Simulation summary

Compound & Method & Remark & log10 of the doping limit in cm⁻³ \\
\hline
crystal of SnSe grown at anion share 1 and a temperature of 400 °C, with sodium doping of 10^19 per cm³ & VASP (PBEsol with hybrid band edges) & in holes, at the solubility limit & 19.78 \\
as-grown Si:B (B concentration 10^17.1 cm⁻³, growth at 475 °C) & VASP (PBEsol with hybrid band edges) & in holes, at the solubility limit & 17.70 \\
silicon–germanium containing 27% germanium and 10^20.2 aluminum atoms/cm³, annealed at 300 °C following growth at 600 °C in a hydrogen ambient of 10^−1 bar & HSE (25% exact exchange in Si, 33% in Ge) defect energies in mass action & in holes, at the solubility limit & 18.77 \\
4H-SiC, doped with 10^20.7 cm⁻³ Al, grown at 1200 °C with anion share 0.9 & VASP (PBEsol) & in holes, at the solubility limit & 18.68 \\
magnesium-doped CuAlO$_2$ containing 50 mol% CuGaO$_2$, with a dopant concentration of 10^19.9 cm⁻³, after growth in 10^−2 bar of hydrogen at 700 °C, copper share 1 and anion share 0.6 followed by annealing at 600 °C & our DFT code (r2SCAN) & hydrogen from H2 or its compound with the anion, whichever gives it the lower chemical potential; in holes, at the solubility limit & 20.98 \\
zinc-doped GaSb with a dopant concentration of 10^19.38 cm⁻³, annealed at 400 °C after growth at 600 °C, an anion share of 0.6 and a hydrogen partial pressure of 10^−1 bar & our DFT code (r2SCAN) & in holes, at the solubility limit & 20.71 \\
Si, doped with 10^18.9 cm⁻³ B, grown at 1100 °C & VASP (PBEsol) & in holes, at the solubility limit & 20.08 \\
GaAs, doped with 10^18.8 cm⁻³ Be, grown at 800 °C with anion share 0.6 & VASP (PBEsol with hybrid band edges) & in holes, at the solubility limit & 20.07 \\
germanium alloyed with 50% silicon and grown at 720 °C with 10^19.6 gallium atoms per cubic centimeter & VASP (PBEsol with hybrid band edges) & in holes, at the solubility limit & 19.92 \\
crystal of ZnTe grown at anion share 1 and a temperature of 550 °C, with lithium doping of 10^18.02 per cm³ & VASP (PBEsol) & in holes, at the solubility limit & 19.94 \\
500 °C-annealed GaAs with a GaP content of 50% and magnesium doping of 10^19.24 cm⁻³ (growth conditions: 1000 °C, anion share 0.8, 10^−2 bar hydrogen) & our DFT code (r2SCAN) & in holes, at the solubility limit & 19.69 \\
Li-doped (10^18 cm⁻³) CdTe alloyed with 40% ZnTe and grown at 1000 °C with an anion share of 1 & HSE (33% exact exchange) defect energies in mass action & in holes, at the solubility limit & 19.50 \\
500 °C-annealed GaP with an InP content of 50% and magnesium doping of 10^19.24 cm⁻³ (growth conditions: 1000 °C, anion share 0.8, 10^−2 bar hydrogen) & our DFT code (r2SCAN) & in holes, at the solubility limit & 19.37 \\
crystal of WS$_2$ grown at anion share 0.3 and a temperature of 600 °C, with tantalum doping of 10^20.4 per cm³ & our DFT code (r2SCAN) & in holes, at the solubility limit & 20.43 \\
CuGaS$_2$ with Zn impurities at 10^20 cm⁻³, obtained under growth conditions of T = 950 °C, anion share 1 and Cu share 1 & HSE (33% exact exchange) defect energies with mass action & in holes, at the solubility limit & 19.58 \\
as-grown Si:Ga (Ga concentration 10^18.9 cm⁻³, growth at 1050 °C) & our DFT code (r2SCAN) & in holes, at the solubility limit & 20.32 \\